First-principles data

Th [Fm-3m], (100) surface | r2SCAN | surface energy σ 1.18 J/m2
rhombohedral Ba5Ru2O9I2 [R-3m, no. 166], (0001) surface | r2SCAN+rVV10 | surface energy σ 0.11 J/m2
w-boron arsenide, (11-20) surface | r2SCAN | surface energy σ 1.33 J/m2
orthorhombic MgHg2Se2S [Cmc21, no. 36], (1 0 0) surface | r2SCAN+rVV10 | surface energy σ 0.29 J/m2
hexagonal LaOs [P63/mmc, no. 194], (11-20) surface | LDA | surface energy σ 1.31 J/m2
triclinic (C16H17ONSe)(C16H17O2N) [P1, no. 1], (1 1 0) surface | r2SCAN+D4 | surface energy σ 0.10 J/m2
tetragonal calcium silicon nitride (CaSiN2) [I-42d, no. 122], (1 0 1) surface | r2SCAN | surface energy σ 1.72 J/m2
tetragonal RhIrP [P42/mmc, no. 131], (0 0 1) surface | r2SCAN | surface energy σ 2.00 J/m2